Simulation summary

alumina (Al2O3) (space group C2/c, monoclinic), (010) surface, 11.5 Å thick film by r2SCAN → IP 7.34 eV
barium hexafluororhodate(IV) (BaRhF6) (space group R-3m, rhombohedral), O incorporated on the F sublattice, sublattice concentration 1/18 by HSE06 → average DOS within approximately ±0.4 eV of the Fermi level 0.000 states/eV per atom, net μ_spin per cell 4 μ_B, highest spin magnetic moment among all atomic sites 0.875 μ_B
YScPd2 (space group P4/mmm, tetragonal), (110) surface, 7.1 Å thick film by PBEsol → vacuum work function 3.46 eV
WGeAs (space group C2/m), (010) surface, 4.9 Å film by HSE06 (remark: doubtful) → vacuum work function 4.72 eV
Sn6GeO8 (space group P6_3mc, hexagonal), neutral vacant O site (site 1 of 4), 30-atom supercell, referenced to the pure elements by HSE06 (remark: doubtful: it includes the strain energy of another functional's geometry) → formation enthalpy 3.74 eV
Ga8P3As5 (space group Cm, monoclinic), neutral P-on-As antisite defect (site 2 of 5), 32-atom supercell, referenced to the pure elements by r2SCAN+D3(BJ)-ATM → formation enthalpy -0.15 eV
Hg3Zn5S4Se4 (space group Pm, monoclinic), neutral vacant Se site (site 2 of 4), 32-atom supercell, referenced to the pure elements by r2SCAN → formation enthalpy 1.79 eV
NiCu2Al (space group R3m, rhombohedral) by PET-OMat-S (machine-learned potential) → bulk modulus 136 GPa
TaNbMoP3 (space group Cm, monoclinic), (010) surface, 6.5 Å thick film by HSE06 → vacuum work function 4.25 eV
Co3CuAl2 (space group P4mm, tetragonal), neutral vacant Al site (next to 4 Al, 9 Co and 1 Cu), 24-atom supercell, referenced to the pure elements by r2SCAN (remark: doubtful: it includes the strain energy of another functional's geometry) → formation enthalpy 2.92 eV
Mo8P5 (space group Pm, monoclinic), Sb incorporated on the P sublattice (site 3 of 5), sublattice concentration 1/10 by PBEsol → energy of substitution 2.99 eV
LiLa2RuO6 (space group P2_1/c, monoclinic), neutral Li-on-La antisite defect, 40-atom supercell by HISS (remark: not the ground state) → calculated E_gap (HOMO-LUMO) 0.749 eV, net μ_spin per cell 10 μ_B, highest spin magnetic moment among all atomic sites 1.905 μ_B
Co2Ni3Ru3Ge2Si6 (space group P1, triclinic) by PBEsol → cell volume per atom 12.0 Å³/atom
Ta3TiC2Sn2 (space group P3m1), (11-20) surface, 6.4 Å film by PBEsol → surface formation energy 2.28 J/m²
Hf2ZrS4Se2, neutral vacant Se site (next to 1 Hf and 2 Zr) in a sheet, 27-atom supercell by r2SCAN+D3(BJ)-ATM (remark: doubtful: the moment doesn't fit the electron count, so bands are partly filled on this k-mesh) → net μ_spin per cell 1.5 μ_B, highest spin magnetic moment among all atomic sites 0.327 μ_B
Mn5Al (space group Cmmm, orthorhombic), neutral vacant Mn site (site 1 of 3), manganese-rich, 36 atoms/cell by PET-OMat-S (machine-learned potential) → formation enthalpy 1.54 eV
CaPt6B2 (space group P-31m) by r2SCAN → average DOS within approximately ±0.4 eV of the Fermi level 0.277 states/eV per atom
Ti2TaRu6Al3 (space group P-3m1, trigonal), neutral vacant Ru site (next to 4 Al, 3 Ta and 1 Ti), 36-atom supercell, referenced to the pure elements by r2SCAN → formation enthalpy 2.65 eV
Y5Si3 (space group P6_3/mcm, hexagonal), K incorporated on the Y sublattice (15-fold site), sublattice concentration 1/20 by PET-OMAD-S (machine-learned potential) → energy of substitution 2.51 eV
Tl2HgBr4 (space group C2/m, monoclinic) by HSE06 → calculated electronic band gap 2.91 eV
Gd2C3 (space group I-43d) by HSEsol → average DOS within approximately ±0.4 eV of the Fermi level 0.285 states/eV per atom, spin polarisation near the Fermi level -27.82 %, highest spin magnetic moment among all atomic sites 7.012 μ_B
HfIrCoZn (space group F-43m, cubic) by PBEsol → cell volume per atom 14.2 Å³/atom
La2Zr2O5Te2 (space group I4/mmm, tetragonal), (101) surface, 4.1 Å thick film by N12 → IP 3.86 eV
trititanium aluminide (Ti3Al) (space group P6_3/mmc, hexagonal), W incorporated on the Ti sublattice, sublattice concentration 1/18 by rVV10 (remark: doubtful: it includes the strain energy of another functional's geometry) → energy of substitution 0.45 eV